Formula  Symmetry  Functional  Remark  Result
La2Pd4InAl  No. 164  r2SCAN  -  quadrupole coupling size (In) 334 MHz; highest NQR line (In) 55.6 MHz; field gradient Vzz (Al) 3.57 ×10²¹ V/m²; field gradient's asymmetry (Al) 0.00; quadrupole coupling size (Al) 12.6 MHz; highest NQR line (Al) 3.79 MHz
Sc2Mg2Ag2AuZn  No. 115  r2SCAN  -  states at the Fermi level 0.55 per eV per atom
ZrTi5Ru6  No. 71  r2SCAN  metallic, and in good metals electrons carry most of the heat  bulk over shear modulus 2.01; longitudinal sound speed 6.50 km/s; transverse sound speed 3.56 km/s; mean sound speed 3.97 km/s; Debye temperature 480 K; minimum lattice thermal conductivity 1.3 W/(m K)
Ca3Mg2Cu4  No. 12  r2SCAN  -  interband ε2 (0.5 eV) 104; interband ε2 (0.75 eV) 48; interband ε2 (1 eV) 24; interband ε2 (1.25 eV) 15; interband ε2 (1.5 eV) 11; interband ε2 (2 eV) 6.9
YAM (yttrium aluminium monoclinic)  -  r2SCAN  -  distance to the next valence band 0.00 eV
Cu5Zn2Al2  C2/m  r2SCAN  -  mean Bader charge (Cu) -0.56 e; mean Bader charge (Zn) -0.08 e; mean Bader charge (Al) 1.48 e
Na2TlGaBr4  No. 10  HSE06  -  calculated band gap 3.48 eV
Tb2Rh3Sn5  No. 36  r2SCAN  -  nearest neighbours (Rh–Sn) 2.61 Å; nearest neighbours (Tb–Rh) 2.83 Å; nearest neighbours (Tb–Sn) 3.14 Å
Ba2PdGa4Ge3  P-4m2  r2SCAN  -  formation energy -0.48 eV per atom
Zr2Ti3Ge4  No. 14  r2SCAN  -  elastic constant (C44) 87.2 GPa; elastic constant (C55) 81.2 GPa; elastic constant (C66) 108 GPa; elastic constant (C15) 5.2 GPa; elastic constant (C25) -1.2 GPa; elastic constant (C35) 0.5 GPa
Ba2SrCa3  No. 65  r2SCAN  -  field gradient Vzz (Ba) -2.97 ×10²¹ V/m²; field gradient's asymmetry (Ba) 0.04; quadrupole coupling size (Ba) 17.0 MHz; highest NQR line (Ba) 8.49 MHz; field gradient Vzz (Sr) -1.21 ×10²¹ V/m²; field gradient's asymmetry (Sr) 0.75
KTlHgSe2  No. 49  r²SCAN+rVV10  -  distance to the next valence band 0.37 eV